Computed values

We ran r2SCAN+rVV10 on initially clean Ni(111) after adsorption of 9.6 S atoms per nm² (0.62 nm² slab cell) (remark: a rebuilt layer, which a real surface needn't reach; its electronic state is in doubt) and found that its mean Bader charge of lifted surface Ni bonded to 3 S from the added atoms, before modification is -0.04 e, its final mean Bader charge on lifted surface Ni with 3 bonds to added S is 0.43 e, its average length of the intact Ni–Ni back bonds before surface modification, for a lifted surface Ni that binds 3 added S is 2.450 Å and its average length of the intact Ni–Ni back bonds after surface modification, for a lifted surface Ni bonded to 3 added S is 2.546 Å.
We ran LAK + Boltzmann transport with a constant mean free path on intermetallic Nb3Be2 (P4/mbm) (geometry optimized at the r²SCAN level) (remark: the same calculation in r2SCAN missed its lab check) and found that its ordinary R_H (B ∥ a, B → 0, 295 K) is 1.29 ×10⁻¹⁰ m³/C, its ordinary Hall coefficient R_0 in the low-field limit (T = 295 K, H ∥ c, negative for electrons) is 3.96 ×10⁻¹⁰ m³/C and its directional mean of the ordinary Hall coefficient for ω_cτ ≪ 1 at 295 K (R_H < 0 for electrons) is 2.18 ×10⁻¹⁰ m³/C.
When one Ta atom on free-standing monolayer 1T-SnS2 with one S vacancy in the upper face (at the transition state for passing through) is calculated with r2SCAN+rVV10, the height above the mid-plane of the sheet is 1.81 Å, the Ta Bader charge is 1.40 e, the local magnetic moment on the Ta atom from Hirshfeld partitioning is 0.25 μB, the net spin moment is 1 μB, the nearest-neighbour Ta–S distance is 2.20 Å and the nearest-neighbour Ta–Sn distance is 2.71 Å.
We ran r2SCAN-D4//ωB97X-D3(BJ) on the product complex of the vapor-phase ligand redistribution TaBr5 + AlCl3 → TaBr4Cl + AlBrCl2 (multiplicity: singlet) (remark: not checked against measurements) and found that its enthalpy relative to the separated reactants at 298 K is -90.5 kJ mol⁻¹.
When monoclinic (P21/c) Hf0.5Zr0.5O2 with Ti on 3.12% of the cation sites (stress-free, one quasi-random Zr16Hf15TiO64 cell) is calculated with HSE06 on r2SCAN+rVV10 geometries (remark: not checked against measurements), the energy relative to the polar o-phase (Pca2_1) is -67.0 meV per formula unit.
When an O atom (bonded to 2 Ga at 1.83 to 1.84 Å and 1 In at 2.25 Å; 2.9 Å from the defect's centre; 5.0 Å into the amorphous InGa3Zn2O8 from the interface) at an O vacancy (charge 0; 2.5 Å into the amorphous InGa3Zn2O8 from the interface) in a stack of a-HfO2 on a-InGa3Zn2O8 is calculated with PBEsol ΔSCF on HSE06 geometries (remark: atoms' shifts narrowly missed their lab check; one small model of the interface), the core-level shift (CLS) of O 1s from its mean binding energy inside the pristine (defect-free) amorphous InGa3Zn2O8 is 0.18 eV, the initial-state contribution to the O 1s core-level shift relative to the mean line position inside defect-free amorphous InGa3Zn2O8 is 0.17 eV and the ΔBE(O 1s), final-state component, w.r.t. avg. BE inside defect-free a-InGa3Zn2O8 is 0.01 eV.
We ran DFT (PBEsol) on strontium nickel boride (SrNi12B6) (R-3m) (geometry optimized at the r²SCAN level) and found that its resistivity–mean free path product for transport along a, constant-λ approximation is 14.3 ×10⁻¹⁶ Ω m², its (ρ₀λ)_c, constant mean free path is 14.1 ×10⁻¹⁶ Ω m² and its ρ×λ figure of merit (constant mean free path, from the isotropic average of the conductivity tensor) is 14.2 ×10⁻¹⁶ Ω m².
We ran transition-state theory on optB88-vdW//r2SCAN+rVV10 on the reaction MoO2Cl2 → MoO2Cl* + Cl* at a full inhibitor layer of butylamine (bound by BuNH2 → C4H10N* + ½ H2; 5.9 per nm²) on bare molybdenum(110) (1.54 nm² surface unit cell, gas-phase pressure of 10 Pa) (remark: not checked against measurements; from a constrained structure, not a true saddle; the inhibitors move aside, over an unknown barrier; the rate leaves out the wait in a deeper state, so may be far too fast; the top may be a constrained point on the way into the layer; with estimated vibrations) and found that its log10 of the reverse rate constant in s⁻¹ at 400 °C is -15.0 and its log10 γ (γ = reaction probability per collision) at 400 °C is -16.9.
When a Ge dangling bond (backed by two Ge and one Si) near the interface of SiO2 on relaxed Si0.25Ge0.75(001) (0.5 Å into the Si0.25Ge0.75 from interface 2, total charge 0, reaction: Ge• + H2 → Ge-H + H) is calculated with r2SCAN+rVV10 (remark: one path at one site in one model; the released atom ends up bonded, not free; the same calculation in HSE06 missed its lab check), the ΔE_IS vs. DB⁰ + H2(g) is -0.11 eV and the ΔE of reaction, isolated reactants to isolated products is 1.44 eV.
We ran CCSD(T)//ωB97X-D3(BJ) on the gas-phase dissociative electron attachment e⁻ + GaH3(NHMe2) → GaH3⁻ + HNMe2 (remark: not checked against measurements) and found that its reaction threshold energy from thermochemistry at 0 K is 0.81 eV.
When WF6 adsorbed on amorphous SiO2 surface with an OH density of 4.1 nm⁻² (1.45 nm² surface unit cell, gas-phase pressure of 10 Pa) is calculated with transition-state theory on HSE06-D3(BJ)//r2SCAN+rVV10 (remark: not checked against measurements; one patch of a glass that a learned potential made; the slab has a lower form), the common logarithm of the fraction of sites occupied by the intact molecule at equilibrium at 250 °C, disregarding reactions is -6.5.
We ran r2SCAN meta-GGA on wurtzite-type GaN with gadolinium substituted on 25% of the cation sites (no applied stress, one SQS realization with cell contents Ga36Gd12N48) (remark: not checked against measurements) and found that its longitudinal acoustic velocity along c (open circuit) is 6.30 km s⁻¹.
We ran a collision-limit estimate on PBE0-D3(BJ) on the gas-phase reaction SnEt4 → SnEt3 + Et (remark: not checked against measurements) and found that its log₁₀ of the upper-bound high-pressure-limit rate coefficient in s⁻¹ at 200 °C is -8.3, its log₁₀ of the upper-bound high-pressure-limit rate coefficient in s⁻¹ at 300 °C is -3.3 and its log₁₀ of the upper-bound high-pressure-limit rate coefficient in s⁻¹ at 400 °C is 0.2.
When the etch step (*Si)GeBr3 + H(g) → *Si• + GeHBr3(g) (H• breaking the last Ge-Si back bond, from the Ge side) on Si(111):H with one H per top Si (1.15 nm² slab cell) is calculated with rev-vdW-DF2//r2SCAN+rVV10 (remark: r2SCAN+rVV10 missed its lab check on barriers; its electronic state is in doubt; semilocal DFT tends to lower or remove radicals' barriers; the saddle covers only a later part of the step), the forward activation energy, relative to the initial state (IS) is 0.23 eV and the overall activation barrier including product desorption (maximum energy increase from any state to a subsequent one) is 0.37 eV.
We ran r2SCAN+rVV10 on the 2-cation-layer free-standing (0001) slab of hexagonal wurtzite GaN (P63mc) (2×2 lateral supercell (A = 35 Å²), F⁻ anions added on the positive polar face and H⁺ cations on the negative one, 3 per face) (remark: not checked against measurements) and found that its surface excess stress parallel to the cell edge of length 6.37 Å (positive values indicate tension) is 0.90 N/m, its tension-positive surface stress at right angles to the cell's 6.37 Å side is 0.90 N/m and its absolute value of the shear surface stress τ_xy with x parallel to the 6.37 Å lattice vector is 0.00 N/m.
When a platinum-on-aluminum antisite defect in intermetallic PtAl (P2_13) is calculated with LAK + defect scattering theory (remark: not checked against measurements; only the initial slope, as a whole at.% may add far less; may not be converged with the cell's size; spin-orbit coupling would change it), the residual resistivity per atomic percent in the dilute limit is 66.5 μΩ cm per at.%.
When a free-standing Hf0.5Zr0.5O2 slab (parent phase: antipolar orthorhombic Pbca, orientation: (100), cation layers: 6) (indexed with a = 10.0 Å, b = 5.2 Å, c = 5.1 Å, alternating Hf/Zr layers, coverage of 2 H2O per 27 Å² surface cell on each side) is calculated with HSE06 on r2SCAN+rVV10 geometries (remark: not checked against measurements), the energy measured from the monoclinic (P21/c) bulk and a reservoir of free H2O at 0 K is 44.8 meV per cation and the total energy of the corresponding bulk phase relative to the bulk m-phase (P21/c) is 55.4 meV per cation.
When a C atom (bonded to 3 H and N; one of 8 alike) of intact adsorbed Sn(NMe2)4 on bare Ir(111) (coverage 0.98 per nm²) is calculated with r2SCAN on r2SCAN+rVV10 geometries (remark: partly dissociated, with a bond stretched by over 18%; at best metastable, as a reacted form is lower), the atoms-in-molecules (AIM) charge on C in the ground state is 0.36 e and the full span of initial-state C 1s XPS shifts within the set of like atoms (highest − lowest) is 0.44 eV.
We ran HSE06 hybrid DFT on a hydrogen–nitrogen defect pair (H_i–N_O) in monoclinic HfO2 (oxygen site having 4 hafnium neighbours, mean distance 2.20 Å, excess of spin-up over spin-down worth 1 μB at charge -1 and 0 μB at charge -2, charge -1 relaxed to a metastable form) (remark: one charge is never the lowest (negative U); the pair isn't bound at some charges; such values missed their lab check) and found that its full width at half maximum of the emission band at 0 K for electron capture at charge -1 is 0.61 eV.
We ran r2SCAN-D4//PBE0-D3(BJ) on the gas-phase reaction (CH3)3CNH2 → CH3C(CH2)CH3 + NH3 (remark: not checked against measurements) and found that its ΔH_298K of reaction is 60.3 kJ mol⁻¹.
When a Zr atom (bonded to 1 H at 1.89 Å and 6 O at 2.08 to 2.33 Å; bonded to the added H; 1.6 Å into the amorphous ZrO2 from the interface) at interstitial H (charge -1; 0.3 Å into the amorphous ZrO2 from the interface) in a stack of a-ZrO2 on a-Al2O3 is calculated with PBEsol ΔSCF on HSE06 geometries (remark: atoms' shifts narrowly missed their lab check; one small model of the interface), the core-level shift (CLS) of Zr 3d from its mean binding energy inside the pristine (defect-free) amorphous ZrO2 is -0.47 eV, the initial-state contribution to the Zr 3d core-level shift relative to the mean line position inside defect-free amorphous ZrO2 is -0.41 eV and the ΔBE(Zr 3d), final-state component, w.r.t. avg. BE inside defect-free a-ZrO2 is -0.06 eV.
We ran RPBE//rev-vdW-DF2 on the H-transfer step from adsorbed CH3C(CH2)NH2 to the Cu(111) surface, CH3C(CH2)NH2* → CH2C(CH2)NH2* + H* (remark: not checked against measurements) and found that its energy of reaction with all species adsorbed separately is 0.77 eV.
When the reaction toluidine → C7H8N* + H* (by C-H scission, with the H going to the surface's N; toluidine = p-toluidine) on bare (100) face of TiN (in-plane cell area 1.16 nm²) is calculated with optB88-vdW//r2SCAN+rVV10 (remark: not checked against measurements), the reaction energy to the adsorbed products, relative to the separated reactants is -0.34 eV.
When a two-atom system of uncharged Be and Sb in free space (lowest electronic state found, classical scattering, repulsive part of the potential, vs. center-of-mass energy) is calculated with scalar-relativistic r2SCAN (remark: not checked against measurements), the momentum-transport cross section for collisions at 100 eV is 2.52 Å², the momentum-transport cross section for collisions at 300 eV is 1.37 Å², the momentum-transport cross section for collisions at 1000 eV is 0.603 Å² and the momentum-transport cross section for collisions at 3000 eV is 0.248 Å².